Computed values

At the rVV10 level, rhombohedral bismuth gallium oxide BiGaO3 (R-3, #148) (remark: doubtful: it relaxed to a cell whose proportions differ from the given one's by over 8%) shows an elastic Debye temperature θD of 287.4 K.
At the DFT (PBEsol) level, rhombohedral beryllium mercury cadmium sulfide BeHgCd2S4 (R3m, #160) shows an elastic Debye temperature θD of 219.6 K.